In2Al5P3Sb4 (space group R3m) / DFT (PBEsol) (remark: without LO-TO splitting) / highest-frequency Γ mode without LO–TO splitting 422 cm-1
ordered Ba0.5Ca2.5SrTa2O9 (space group P-6) / MACE-MPA-0 (machine-learned potential) / elastic Debye temperature θD 372.7 K
calcium molybdenum oxide (Ca3MoO6) (space group R3) / AFQMC / atomization energy per atom 5.694 eV/atom
intermetallic WNi3 (space group P6_3/mmc) / HSE06 hybrid DFT / N(E) within ~0.2 eV of EF 0.607 states/eV per atom